Calculated properties

formula & system & method & remark & HCl displacement along the outward normal at t = 292.3 fs [Å] & HCl displacement along the outward normal at t = 347.8 fs [Å] & HCl displacement along the outward normal at t = 406.3 fs [Å] \\
\hline
($\bar{1}$11) surface of monoclinic HfO$_2$, originally clean, then dosed with 10.7 HCl per nm² & recoil ejection of HCl from the surface, single-trajectory MD, 0.4301 eV outward-normal recoil of the intact HCl, which has no covalent bonds to the surface and its Cl 2.95 Å below the highest atom, 1.31 nm² cell, 0 K & r2SCAN molecular dynamics & may be off, as the trajectory didn't conserve energy well & 3.5 & 4.01 & 4.51 \\